O vacancy near the amorphous Y2O3/amorphous SiO2 interface, distance to interface 1 = 2.7 Å, in a-Y2O3, Y coordination number 4 / HSE06 (remark: one site in one model; the glass itself may hold the carrier; not converged with the cell's size; this method missed its lab check) / E(-1/-2) − EV, with EV of amorphous Y2O3 5.02 eV / depth of the (-1/-2) defect level below the conduction band edge of amorphous Y2O3 0.13 eV / E(-1/-2) − EV, with EV of amorphous SiO2 6.54 eV / depth of the (-1/-2) defect level below the conduction band edge of amorphous SiO2 0.93 eV